gas-phase dissociative ionization e⁻ + Si(OMe)2(OEt) → Si(OMe)2 + OEt⁺ (rearranged) + 2 e⁻
functional: ωB97M-V//ωB97X-D3(BJ)
remark: not checked against measurements
thermochemical threshold at 0 K: 8.86 eV

wurtzite AlN with Mg on 8.33% of the cation sites and Hf on 8.33% of the cation sites, (0001) film at +1% biaxial strain, one quasi-random Al40Mg4Hf4N48 cell
functional: r2SCAN+rVV10
remark: not checked against measurements
longitudinal acoustic velocity along c (open circuit): 8.96 km s⁻¹

substitutional F on the O site in amorphous In-Ga-O (In:Ga = 1:1), charge state +1, fluoride ion, bond lengths F–Ga 1.94 Å and F–In 2.16 Å
functional: r2SCAN
remark: a learned potential made the glass
highest harmonic wavenumber of the defect with the host atoms frozen: 466 cm-1
atoms-in-molecules (AIM) charge on that fluorine atom: -0.81 e

InGaZnO4 [P2/m], Sn on In's site next to a vacancy of Zn, Ga and Zn ordered in rows, charge 0, spin 1/2, on the In site with 6 O at a mean 2.19 Å, about C1 symmetry, nucleus: O with 1 Ga at 1.89 Å and 1 Zn at 1.99 Å, with the most spin
functional: r2SCAN on HSE06 geometries
remark: this charge is never the stable one
e²qQ/h for ¹⁷O: -12.2 MHz
spin-up minus spin-down electron count in the atom's Voronoi cell: 0.778 electrons

C (carbon) [Fd-3m], substitutional Os dopant, total magnetic moment 1 μB for q = +1 and 0 μB for q = 0
functional: DD-r2SCAN
remark: such values missed their lab check
emission FWHM at 0 K for electron capture in charge state +1: 0.17 eV
PL band width W(0 K) for hole capture by the 0 state: 0.15 eV

H interstitial in 1:2:1 (In:Ga:Zn) amorphous In-Ga-Zn oxide, mean over 7 sites with 2 Ga around the hydroxyl's O, Fermi level at the conduction band minimum, against ½H2
functional: HSE06
remark: a learned potential made the glass; not checked against measurements
formation energy of the defect in the +1 charge state: -0.46 eV

aqueous conversion of [Mo(OH)5(H2O)]⁻ (distorted octahedral, triplet) to [MoO(OH)3(H2O)]⁻ (trigonal bipyramidal, singlet), atom balance closed with H2O(liq)
functional: r2SCAN-D4/SMD//B3LYP-D4 with no outer waters
remark: not checked against measurements
standard Gibbs energy difference (products − reactants) at 25 °C: 30.6 kJ mol⁻¹

Ga<sub>2</sub>O<sub>3</sub> in the amorphous state, O atom (of a hydroxyl; neighbours Ga at 1.89 Å (which has 4 O), Ga at 1.99 Å (5 O); H at 0.985 Å; 0.98 Å from the defect) at interstitial H (charge +1; as a hydroxyl; nearest metals Ga at 2.4 Å, Ga at 2.5 Å, Ga at 2.8 Å, Ga at 3.3 Å and Ga at 3.3 Å)
functional: r2SCAN
remark: such values missed their lab check; a learned potential made the glass; includes a lasting rearrangement of the glass; the sign means little, as η is near 1
¹⁷O NMR quadrupolar coupling parameter C_Q: 5.94 MHz
quadrupole asymmetry parameter η: 0.93

α-cristobalite SiO2(101) with 4.9 F per nm², after replacing 1.8 O per nm² by 2 F each, 1.63 nm² cell
functional: HSE06//r2SCAN+rVV10
vacuum level offset between the modified and unmodified surfaces (modified minus unmodified), referenced to the bulk-like region of the slab: 0.07 eV

elementary step Ni(CH<sub>3</sub>CH(CH<sub>3</sub>)NC(CH<sub>2</sub>)NCH(CH<sub>3</sub>)CH<sub>3</sub>)(ads) → Ni(ads) + CH<sub>3</sub>CH(CH<sub>3</sub>)NC(CH<sub>2</sub>)NCH(CH<sub>3</sub>)CH<sub>3</sub>(ads) on the mixed Ni/Si-terminated NiSi(111) surface
functional: r2SCAN+rVV10//rev-vdW-DF2
remark: the same calculation in rev-vdW-DF2 missed its lab check
activation energy from the adsorbed reactant: 0.77 eV

cubic zinc-blende GaN with 25% of the cations substituted by Zn and 25% by Si, relaxed lattice parameters and positions (zero stress), one Ga<sub>24</sub>Zn<sub>12</sub>Si<sub>12</sub>N<sub>48</sub> SQS, no configurational averaging
functional: HSE06 on r2SCAN+rVV10 geometries
remark: not checked against measurements
highest occupied level relative to that of the wurtzite phase, aligned at the anions: -0.06 eV
CBM offset from the wurtzite phase with alignment at the anions: -0.09 eV

an adlayer of atomic Cl on N-terminated ε-TaN(10-11), 1.12 nm² cell
functional: optB88-vdW//rev-vdW-DF2
remark: not checked against measurements; the surface itself rearranges; lies above a mixture of thinner and denser layers in rev-vdW-DF2
mean reaction energy per adsorbate for forming the adlayer from Cl<sub>2</sub>(g), at 11.6 nm⁻²: -1.97 eV

single Ta atom adsorbed on monolayer WSe<sub>2</sub>, unreacted on the surface
functional: HSE06+D3(BJ)//r2SCAN+rVV10
remark: the same calculation in r2SCAN+rVV10 missed its lab check; rests on an intact structure that is metastable against reacting with the surface
energy gain on adsorption of an isolated atom, E(slab) + E(free atom) − E(adatom/slab): 1.98 eV

electron-impact fragmentation of IrBr(CO)<sub>3</sub> gas into the cation Ir(CO)<sub>3</sub>⁺ and the atomic anion Br⁻
functional: ωB97M-V//ωB97X-D3(BJ)
remark: not checked against measurements
thermochemical threshold at 0 K: 7.79 eV

HI* → H* + I* on O-precovered Mo(110) (10.7 O/nm²), supercell area of 1.12 nm²
functional: harmonic transition-state theory on rev-vdW-DF2
remark: this method missed its lab check on clean surfaces' barriers; the layer has a lower arrangement that the search missed; the saddle is mainly another motion than the bond's breaking
base-10 logarithm of the forward reaction rate constant in s⁻¹ at 200 °C: 10.2
base-10 logarithm of the forward reaction rate constant in s⁻¹ at 300 °C: 10.7
base-10 logarithm of the forward reaction rate constant in s⁻¹ at 400 °C: 11.0

bare TiN(100), reaction Mo(PhEt)2 → C16H19Mo* + H* (by C-H scission, on the surface's metal atoms; Mo(PhEt)2 = bis(ethylbenzene)molybdenum) at a full inhibitor layer of butanethiol (bound by BuSH → C4H9S* + ½ H2; 5.6 per nm²), less one molecule per cell,, 1.78 nm² cell
functional: rev-vdW-DF2//r2SCAN+rVV10
remark: not checked against measurements; a structure isn't fully relaxed; from a constrained structure, not a true saddle; the reference layer relaxed to a lower form
transition-state energy referenced to the reactants at infinite separation: 3.02 eV
transition-state destabilization by the inhibitor (positive if raised), inhibited minus uninhibited surface at their respective best sites: 2.83 eV

beta-Si3N4 [P63/m], C on N's site, on the 2c site with 3 Si neighbours at a mean 1.73 Å
functional: HSE06
remark: not checked against measurements
zero-phonon energy for electron capture at a centre of charge 0: 3.31 eV
reorganization energy for electron capture by the q = 0 defect: 0.91 eV
⟨ħω⟩ (e⁻ capture, initial q = 0): 94 meV
lower bound to the Huang-Rhys S factor for electron capture at a centre in charge state 0: 9.7
classical CC-diagram barrier to nonradiative electron trapping by a defect of charge 0: 1.56 eV
peak photon energy emitted if electron capture by the 0 charge state is radiative: 2.39 eV

Ag adatom on free-standing 1H-phase MoS<sub>2</sub> monolayer under 2% biaxial tension with a top-face and a bottom-face S vacancy placed as close as possible
functional: RPBE on r2SCAN+rVV10 geometries
remark: the same calculation in r2SCAN+rVV10 missed its lab check
adsorption energy at the most stable site, relative to the isolated atom (positive = bound): 1.58 eV
transition-state energy for penetration relative to the free atom: 1.69 eV
energy relative to an adatom on the pristine sheet at its deepest site: -1.65 eV
energy relative to an adatom on the pristine sheet at the transition state for passing through: 1.62 eV

gaseous Nb(SiH3)Cl4, name: tetrachloro(silyl)niobium
functional: PBE0-D3(BJ)//ωB97X-D3(BJ)
remark: not checked against measurements
vertical ionisation energy (VIE): 9.27 eV
adiabatic ionization energy (rearranged cation): 7.52 eV
vertical electron affinity: 2.34 eV
EA_ad: 2.77 eV
anion vertical electron detachment energy (VEDE): 3.19 eV

the gas-phase dissociative electron attachment e⁻ + ReH4 → ReH3⁻ + H
functional: PBE0-D3(BJ)//ωB97X-D3(BJ)
remark: not checked against measurements
thermochemical threshold at 0 K: 1.50 eV

Si dangling bond with back-bonds to two Si and one Ge near the interface between the HfO<sub>2</sub>/SiO<sub>2</sub> bilayer and Si<sub>0.75</sub>Ge<sub>0.25</sub>(001) pseudomorphic to Si, 0.4 Å into the Si0.75Ge0.25 from interface 1, the upper (001) face of Si0.75Ge0.25 against SiO2, total charge 0, reaction: among the atoms of Si• + HF, a step that breaks Ge-Si, Hf-F and O-H and forms Si-F and Si-H
functional: r2SCAN
remark: one path at one site in one model; a more direct path may be much lower; only H's modes are counted; not checked against measurements
ZPE(TS) − ZPE(initial state), H isotope: -0.191 eV
ZPE correction to the forward barrier (D): -0.135 eV
ΔE<sub>ZPE</sub>,rev (H): -0.093 eV
zero-point vibrational energy correction to the reverse activation barrier, deuterium isotope: -0.066 eV
ZPE correction to the reaction energy (H): -0.097 eV
change in reaction energy due to zero-point energy, deuterated: -0.069 eV

gaseous MoCl4(NEtMe), name: tetrachloro(ethylmethylamido)molybdenum
functional: B2GP-PLYP-D3(BJ)//ωB97X-D3(BJ)
remark: not checked against measurements; spin-contaminated
anion vertical electron detachment energy (VEDE): 3.87 eV

Pt(111) without adsorbates, one impact of a neutral 6.8 eV Xe atom, impact at 30° to the surface normal on a slab at 0 K, incoming line at perpendicular distances of 0.97 and 1.60 Å from two uppermost Pt atoms, depth positive below the highest host atom and negative above
functional: r2SCAN molecular dynamics
remark: one trajectory, not a mean
slab KE at t = 357.1 fs: 1.91 eV

the reaction Ti(CH3NCH2)(N(CH3)2)* → Ti(N(CH3)2)* + CH3NCH2* on Al-terminated Al3Ti(110)
functional: harmonic transition-state theory on optB88-vdW//rev-vdW-DF2
remark: the same calculation in rev-vdW-DF2 missed its lab check on barriers; the program warned about an electronic state
base-10 logarithm of the forward reaction rate constant in s⁻¹ at 200 °C: -4.0
base-10 logarithm of the forward reaction rate constant in s⁻¹ at 300 °C: -1.0
base-10 logarithm of the forward reaction rate constant in s⁻¹ at 400 °C: 1.0
log10(k<sub>rev</sub>/s⁻¹) at 300 °C, per site at unit coverages: 10.2